crystal & symmetry & case & functional & remark & result & measured \\
\hline
IrCo2Ni & - & film with its surfaces parallel to the (100) planes, approximately 10 Å in thickness, {100}-oriented in the parent tetragonal frame, platinum in place of the outermost cobalt & RPBE & - & electron work function 4.61 eV & - \\
rhombohedral GeSb2Se2Te2 & R3m & two-dimensional crystal, 2-layer & rSCAN & doubtful & ionization energy 5.80 eV & - \\
rhombohedral PdPtTe2 (11-20) & R3m & 8.0 Å thick film & PET-OMAD-S (machine-learned potential) & - & surface formation energy 0.76 J m⁻² & - \\
monoclinic TaPt3S2Se6 & Pm & - & optB88-vdW & - & electronic DOS in a window of about ±0.4 eV centered on the Fermi energy 0.257 states/eV per atom & - \\
cubic Ag (111) & Fm-3m & 7.2 Å thick film & PET-OMAD-S (machine-learned potential) & - & surface formation energy 1.00 J m⁻² & Ag (Fm-3m): mean surface energy = 1.14 J/m² (crystal-vapour) \\
cubic ordered Si0.5Sn0.125Ge0.375 & P-43m & - & GGA-PBE & - & Hill shear modulus 49.37 GPa; Hill-averaged Young's modulus 119.2 GPa; SiSn–SiGe mixing energy (F-43m endmembers as reference) 29.21 meV/atom; Voigt-Reuss-Hill Poisson ratio ν_VRH 0.207; empirically estimated Vickers hardness 7.454 GPa; isotropic aggregate VP 5.788 km/s & - \\
Bi4Se3S2Te & Cm & - & PBE+D3(BJ) & doubtful: the gap is so narrow that the bands may be inverted & electron effective mass 0.18 m_e & - \\
hexagonal InGaO3 & - & - & HSE06@PBE & - & calculated energy band gap 3.43 eV & InGaO3 (β-Ga2O3 type, C2/m): band gap = 3.3 eV (approximate) \\